Computed values

[r2SCAN] Zr-Pt compound Zr5Pt3 [P63/mcm] (remark: −3.79 eV on another face): r²SCAN adsorption energy of CO = -3.028 eV
[r²SCAN+rVV10] Th-Ag-Zn compound Th2AgZn3 [Pmm2]: net spin moment = 0.00 Bohr magnetons per atom
[r2SCAN] rock-salt titanium monoxide, (1 0 0) slab: surface energy per unit area = 0.76 J/m2
[r²SCAN+rVV10] aluminum vanadium oxide AlV3O9 [C2/c]: formation energy = -2.66 eV per atom
[r2SCAN] titanium nitride Ti4N [Cmmm], (2 0 1) slab: r²SCAN adsorption energy of OH = -3.25 eV, chlorine adsorption energy calculated with the r²SCAN functional = -3.24 eV, r2SCAN adsorption energy of Cl relative to that of OH = 0.005 eV
[G0W0@r²SCAN (with r²SCAN's spin-orbit coupling added)] high-temperature Ru2Ge3: calculated direct bandgap E_g,dir (G0W0 with SOC) = 0.80 eV, smallest vertical gap minus band gap by single-shot GW including spin-orbit effects = 0.00 eV
[r²SCAN+rVV10] Al2SbP [I-42d]: crystallographic density D_x = 3.52 g/cm3, decomposition energy (negative if stable) = 36 meV atom⁻¹, E_coh = 3.90 eV per atom
[r²SCAN+rVV10] strontium beryllium oxide Sr2BeO3 [C2/c], (1 3 0) slab: surface energy per unit area = 0.88 J/m2
[r2SCAN] Cu2AlBS4 [I-4]: volume = 16.1 Å^3/atom
[r2SCAN] K-Ag-In compound KAgIn [P21/m]: volume = 32.4 Å^3/atom
[r2SCAN] Zr-Ta-Ni compound ZrTaNi6 [P-6m2]: compression modulus = 217 GPa
[r²SCAN+rVV10] CdAlSbSe [Pca21], neutral vacancy on the Se sublattice, selenium-rich environment: E_form = 3.28 eV